amorphous InGaZnO4 of low density (4.75 g/cm³), Zn atom (neighbours O at 1.84, 1.87 and 1.94 Å; nearest metal Ga at 2.71 Å; 2.36 Å from the defect) at an O vacancy (charge +2; the missing O was bonded to 1 In, 1 Ga and 1 Zn; nearest metals In at 2.3 Å, Zn at 2.4 Å, Ga at 2.7 Å, Zn at 2.9 Å and Zn at 3.5 Å)
functional: r2SCAN ΔSCF
remark: not checked against measurements; a learned potential made the glass; includes a lasting rearrangement of the glass; without the cell's charged background, about 0.2 eV higher per unit of positive charge
ΔBE(Zn 2p) relative to the Zn mean in the defect-free film: 0.66 eV

gas-phase dissociative ionization e⁻ + SiF3(NMe2) → SiF3 + NMe2⁺ + 2 e⁻
functional: ωB97M-V//ωB97X-D3(BJ)
remark: not checked against measurements; a ground state's spin is unsure; the ion is taken intact, though it has a lower isomer
thermochemical threshold at 0 K: 13.40 eV

densified vitreous SiO2, one Cl2 molecule
functional: r2SCAN on r2SCAN+rVV10 geometries
remark: not checked against measurements; the glass is a bond-switching model; for the intact gas, which may also react with the glass; in some cells a lower path may be missing
median permeation barrier over 5 cells (highest point on the lowest-barrier path through the glass, relative to the free gas): 3.79 eV
overall diffusion barrier along the optimal minimum-energy path (MEP) through the glass, referenced to the lowest-energy site (5-cell median): 3.02 eV

m-zirconium oxide, (V(Zr)–V(O)) defect complex, charge -3, spin 1/2, on the O site with 3 Zr at a mean 2.09 Å, about C1 symmetry, nucleus: O with 4 Zr at 2.12 to 2.28 Å, 4.93 Å from the atom with the most spin
functional: DD-PBE0 on HSE06 geometries
remark: the sign means little, as η is near 1
nuclear quadrupole coupling constant of ¹⁷O: -0.79 MHz

noncentrosymmetric orthorhombic Pca2₁ polymorph of HfO2, (101) film at 0% biaxial strain, single domain, axis 1 the long one and 3 along the polarization as counted from fluorite
functional: DFT-PBEsol
remark: not checked against measurements
stiffness tensor element c11: 395 GPa
stiffness tensor element c22: 400 GPa
stiffness tensor element c33: 390 GPa
stiffness tensor element c23: 132 GPa
stiffness tensor element c13: 120 GPa
stiffness tensor element c12: 155 GPa

excess Rh atom in a SiC:H dielectric with 42% H, charge +3, mean over cells' lowest sites
functional: DFT-r2SCAN
remark: the glass is a bond-switching model; charge or spin leaves the guest in some cells
M_tot: 0 μB

adsorbate-free Si(100) with buckled Si-Si dimers in a p(2×2) arrangement, surface Si atom (bonded to H and 3 Si; 0.5 Å below the adsorbate-free surface's top heavy atom) beside intact adsorbed SiH3(NiPr2), coverage 0.85 per nm²
functional: r2SCAN+rVV10
remark: at best metastable, as a reacted form is lower
Si–H bond length: 1.67 Å
minimum Si–Si bond length: 2.36 Å
upper end of the Si–Si bond-length range: 2.40 Å

electron-induced dipolar dissociation of gaseous RhCl4 into Cl⁻ and RhCl3⁺
functional: ωB97M-V//ωB97X-D3(BJ)
remark: not checked against measurements; a ground state's spin is unsure
thermochemical threshold at 0 K: 8.49 eV

Hf0.5Zr0.5O2 in the tetragonal P42/nmc phase with 6.25% silicon substitution on the cation sublattice, clamped to the polar phase's (111) plane at +1% biaxial strain, in its own lowest orientation, one quasi-random Hf15Zr15Si2O64 cell
functional: DFT-r2SCAN
remark: the same calculation in r2SCAN+rVV10 missed its lab check; the monoclinic phase is strongly distorted; the tetragonal cell is distorted, and is tetragonal only on average
total energy referenced to the monoclinic film: -52.7 meV per formula unit

NO adsorbed on the Al/Co-terminated CoAl(110) surface
functional: optB88-vdW//rev-vdW-DF2
remark: the same calculation in rev-vdW-DF2 missed its lab check on binding energies
Gibbs free energy change on adsorption (harmonic) at 200 °C and 10 Pa: -1.40 eV
Gibbs free energy change on adsorption (harmonic) at 300 °C and 10 Pa: -1.16 eV
Gibbs free energy change on adsorption (harmonic) at 400 °C and 10 Pa: -0.91 eV

GaN, layered hexagonal, buckling suppressed by constraint, cation-site dopants Ca (16.7%) and Ge (16.7%), stress-free, one quasi-random Ga32Ca8Ge8N48 cell
functional: DFT-PBEsol
remark: not checked against measurements
relative energy with respect to the wurtzite phase: 359.4 meV per formula unit

pristine TiN (100) facet, surface Ti atom (bonded to 5 N, and to O of the adsorbate; 0.1 Å below the adsorbate-free surface's top heavy atom) beside intact adsorbed AlMe2(OiPr), coverage 0.86 per nm²
functional: RPBE ΔSCF on r2SCAN+rVV10 geometries
remark: its lab check passed, but had no case like this; its calibration, in a metal, may not carry over
Ti 2p3/2 core-level binding energy relative to EF (calibrated against one experimental peak): 454.92 eV